fluorinated anatase TiO2(001), with 4.7 terminal F per nm², after adsorbing 4.7 HF per nm², 1.28 nm² cell; HSE06//r2SCAN+rVV10 (remark: a rebuilt layer, which a real surface needn't reach); energy of the highest occupied electronic state in the slab's upper half, with the vacuum level at zero: -8.89 eV; conduction band minimum of the slab's upper half relative to vacuum: -5.05 eV
4H-SiC(11$\bar{2}$0), clean before adsorbing 14.9 O nm⁻², 1.07 nm² surface cell; r2SCAN+rVV10 (remark: a lower structure may exist; a rebuilt layer, which a real surface needn't reach; this method missed its lab check on level shifts); energy of the highest occupied electronic state in the slab's upper half, with the vacuum level at zero: -5.78 eV; conduction band minimum of the slab's upper half relative to vacuum: -3.94 eV
Cl-terminated Ge(111) (one Cl per top Ge atom) with 9.6 Cl per nm² additionally adsorbed, 1.25 nm² surface cell; HSE06//r2SCAN+rVV10 (remark: a rebuilt layer, which a real surface needn't reach; r2SCAN+rVV10 missed its lab check on level shifts); energy of the highest occupied electronic state in the slab's upper half, with the vacuum level at zero: -6.83 eV; conduction band minimum of the slab's upper half relative to vacuum: -5.51 eV
hydroxyl-covered MgO(111) with a starting bridging OH coverage of 13.1 nm⁻², after HCl adsorption to 2.2 nm⁻², 0.92 nm² surface cell; HSE06//r2SCAN+rVV10; energy of the highest occupied electronic state in the slab's upper half, with the vacuum level at zero: -7.20 eV; conduction band minimum of the slab's upper half relative to vacuum: -1.75 eV
initially clean GaAs(110) with 4.4 adsorbed HBr molecules per nm², 1.35 nm² surface cell; HSE06//r2SCAN+rVV10 (remark: r2SCAN+rVV10 missed its lab check on level shifts); energy of the highest occupied electronic state in the slab's upper half, with the vacuum level at zero: -6.35 eV; conduction band minimum of the slab's upper half relative to vacuum: -4.35 eV
HCl/m-WO$_{3}$(001) at a coverage of 5.5 HCl per nm², starting from the clean surface, 1.08 nm² surface cell; r2SCAN+rVV10; energy of the highest occupied electronic state in the slab's upper half, with the vacuum level at zero: -7.78 eV; conduction band minimum of the slab's upper half relative to vacuum: -6.12 eV
diamond(100)-(2×1), with one H on each dimer atom, after replacing 1.0 H per nm² by Cl, 1.01 nm² surface cell; r2SCAN+rVV10 (remark: this method missed its lab check on level shifts); energy of the highest occupied electronic state in the slab's upper half, with the vacuum level at zero: -4.80 eV; conduction band minimum of the slab's upper half relative to vacuum: -0.55 eV
(010)-oriented α-phase MoO$_{3}$ (initially adsorbate-free) with 2 Cl substituted per O removed, at 1.5 O removed per nm², 1.29 nm² surface cell; HSE06//r2SCAN+rVV10 (remark: a rebuilt layer, which a real surface needn't reach; the slab may be too thin); energy of the highest occupied electronic state in the slab's upper half, with the vacuum level at zero: -8.64 eV; conduction band minimum of the slab's upper half relative to vacuum: -6.17 eV
AlN(10$\bar{1}$0) + 6.5 F/nm² (adsorbed on the bare surface), 0.93 nm² surface cell; r2SCAN+rVV10 (remark: a rebuilt layer, which a real surface needn't reach); energy of the highest occupied electronic state in the slab's upper half, with the vacuum level at zero: -7.26 eV; conduction band minimum of the slab's upper half relative to vacuum: -4.61 eV
hydroxylated monoclinic ZrO$_{2}$(001) with 7.5 μ-OH per nm², after adsorbing 3.7 HCl/nm², 1.07 nm² surface cell; r2SCAN+rVV10; energy of the highest occupied electronic state in the slab's upper half, with the vacuum level at zero: -7.96 eV; conduction band minimum of the slab's upper half relative to vacuum: -4.02 eV
partially Cl-exchanged GaN(10$\bar{1}$0) (4.1 NH$_{2}$ per nm² replaced by Cl), originally with one NH$_{2}$ on each top Ga and one H on each top N, 0.99 nm² surface cell; HSE06//r2SCAN+rVV10; energy of the highest occupied electronic state in the slab's upper half, with the vacuum level at zero: -6.64 eV; conduction band minimum of the slab's upper half relative to vacuum: -2.93 eV
tetragonal SrTiO$_{3}$(001) in a reconstructed, hydroxylated SrO-terminated form with OH shared between two Sr and lattice OH, after Br substitution of 5.0 OH nm⁻², 1.21 nm² surface cell; r2SCAN+rVV10 (remark: a rebuilt layer, which a real surface needn't reach); energy of the highest occupied electronic state in the slab's upper half, with the vacuum level at zero: -7.03 eV; conduction band minimum of the slab's upper half relative to vacuum: -4.48 eV
rearranged form of fluorinated α-Al2O3(1-102), with terminal F and bridging F, after replacing 2.5 O per nm² by 2 F each, 1.22 nm² surface cell; HSE06//r2SCAN+rVV10 (remark: a rebuilt layer, which a real surface needn't reach); energy of the highest occupied electronic state in the slab's upper half, with the vacuum level at zero: -10.12 eV; conduction band minimum of the slab's upper half relative to vacuum: -2.63 eV
initially bare rutile GeO2(110), after replacing 5.6 O per nm² by 2 Br each, 1.07 nm² cell; HSE06//r2SCAN+rVV10 (remark: a rebuilt layer, which a real surface needn't reach; sensitive to the slab's thickness); energy of the highest occupied electronic state in the slab's upper half, with the vacuum level at zero: -7.83 eV; conduction band minimum of the slab's upper half relative to vacuum: -3.88 eV
hexagonal La$_{2}$O$_{3}$(0001) dosed from the pristine state to 7.5 adsorbed HBr per nm², 1.20 nm² surface cell; HSE06//r2SCAN+rVV10 (remark: a rebuilt layer, which a real surface needn't reach); energy of the highest occupied electronic state in the slab's upper half, with the vacuum level at zero: -7.51 eV; conduction band minimum of the slab's upper half relative to vacuum: -2.08 eV
initially bare Si(111), with adatoms and rest atoms (2×2), after adsorbing 5.2 Cl per nm², 1.53 nm² cell; r2SCAN+rVV10 (remark: a rebuilt layer, which a real surface needn't reach; this method missed its lab check on level shifts); energy of the highest occupied electronic state in the slab's upper half, with the vacuum level at zero: -5.69 eV; conduction band minimum of the slab's upper half relative to vacuum: -4.65 eV
Si$_{0.5}$Ge$_{0.5}$(100) p(2×2) buckled-dimer surface with 6.5 O atoms nm⁻² adsorbed on the initially clean surface, 1.23 nm² surface cell; r2SCAN+rVV10 (remark: a rebuilt layer, which a real surface needn't reach; one random arrangement of the alloy; this method missed its lab check on level shifts); energy of the highest occupied electronic state in the slab's upper half, with the vacuum level at zero: -4.62 eV; conduction band minimum of the slab's upper half relative to vacuum: -3.94 eV
β-Si$_{3}$N$_{4}$(10$\bar{1}$0) (4.5 NH$_{2}$/nm², 4.5 NH/nm²) after Cl substitution of 3.0 NH$_{2}$/nm², 1.32 nm² surface cell; r2SCAN+rVV10; energy of the highest occupied electronic state in the slab's upper half, with the vacuum level at zero: -5.67 eV; conduction band minimum of the slab's upper half relative to vacuum: -1.15 eV